First-principles data

According to transition-state theory on rev-vdW-DF2//r²SCAN+rVV10, the reaction RuCp2 → C10H9Ru* + H* (by C-H scission, with the H going to the surface's N; RuCp2 = bis(cyclopentadienyl)ruthenium) at a full inhibitor layer of butanethiol (bound by BuSH → C4H9S* + ½ H2; 5.6 per nm²), less one molecule per cell, on bare TiN(100) surface (10 Pa gas pressure, 1.78 nm² cell) (remark: not checked against measurements; a higher saddle may lie on the way; an unconfirmed saddle; other bonds change too; the reference layer relaxed to a lower form; with estimated vibrations) has an Arrhenius activation energy at 250 °C, relative to the adsorbed state of 3.76 eV, a log10 of the rate constant from the adsorbed state in s⁻¹ at 250 °C of -23.5, a log10(k_rev/s⁻¹) at 250 °C of 5.3 and a base-10 logarithm of the per-site forward rate in s⁻¹ at 250 °C, assuming no reverse reaction of -32.2.
According to rev-vdW-DF2, RuO4 adsorbed on Ru(10-11) (remark: some starts fell apart, so it may be short-lived) has a nearest-neighbor distance from adsorbate Ru to surface Ru of 2.62 Å, a smallest bond length between O of the adsorbate and Ru of the surface of 1.87 Å and a longest Ru-O bond length in the adsorbate of 2.35 Å.
According to B2GP-PLYP-D3(BJ)//ωB97X-D3(BJ), the gas-phase dissociative ionization e⁻ + GeEt4 → GeEt3⁺ + C2H5 + 2 e⁻ (remark: not checked against measurements) has a thermochemical threshold at 0 K of 9.28 eV.
At the ωB97M-V//ωB97X-D3(BJ) level, gaseous Ru(PMe3) (name: (trimethylphosphine)ruthenium) (remark: not checked against measurements; unsure, as CCSD(T) disagrees; spin-contaminated) shows an electron affinity E(optimized neutral) − E(optimized anion) of 0.24 eV.
According to LAK ΔSCF on r²SCAN geometries, an O atom (neighbours Ga at 1.97 Å (which has 5 O), Zn at 2.01 Å (4 O), In at 2.06 Å (5 O), In at 2.27 Å (6 O); 3.12 Å from the defect) at interstitial H (charge -1; as H on metal; nearest metals Ga at 1.8 Å, In at 2.0 Å, Zn at 2.4 Å, In at 2.5 Å and Ga at 2.8 Å) in amorphous InGaZnO_x (In/Ga/Zn molar ratio 3/2/1) (remark: not checked against measurements; a learned potential made the glass; usually not the lowest form at this charge; includes a lasting rearrangement of the glass; without the cell's charged background, about 0.2 eV higher per unit of positive charge) has an O 1s BE shift vs. mean O BE of the defect-free film of 0.77 eV.
At the DFT (r2SCAN) level, an O atom (bonded to 1 Ga and 3 Zn; to 1 Ga and 2 Zn without the defect; 2.41 Å from the defect) at an O vacancy holding one H (charge -1; as H on metal; the missing O was bonded to 1 Ga and 2 Zn; nearest metals Zn at 1.6 Å, Zn at 1.7 Å, Zn at 2.1 Å, Zn at 2.2 Å and Zn at 3.3 Å) in amorphous InGaZnO_x (In/Ga/Zn molar ratio 1/1/4) (remark: such values missed their lab check; a learned potential made the glass; it may ionize in a larger cell; metals trap two of the electrons, and in HSE06 such forms are almost never as stable as charge +1; includes a lasting rearrangement of the glass) shows a ¹⁷O C_Q of 2.01 MHz and a quadrupolar asymmetry parameter η_Q of 0.86.
At the ωB97M(2) with measured sublimation enthalpies and rev-vdW-DF2's formation energy of the solid level, the reaction Ru(C6H6)(chd)(g) + AlCl3(g) + 1/2 H2(g) → RuAl(s) + 2 C6H6(g) + 3 HCl(g) (chd: 1,3-cyclohexadiene) (remark: the same calculation in ωB97M-V missed its lab check) shows a ΔH_r at 298 K of 1.39 eV.
According to DFT (r2SCAN), the 36 In atoms in amorphous In-Ga-O with In:Ga = 1:1 (undefected host, quenched structure no. 3) (remark: not checked against measurements; a learned potential made the glass) has a site-averaged In 1s binding energy shift ΔE_B neglecting final-state effects for the 15 atoms with a first coordination shell of 5 O, relative to the overall In average of 0.13 eV and a site-averaged In 1s binding energy shift ΔE_B neglecting final-state effects for the 21 atoms with a first coordination shell of 6 O, relative to the overall In average of -0.09 eV.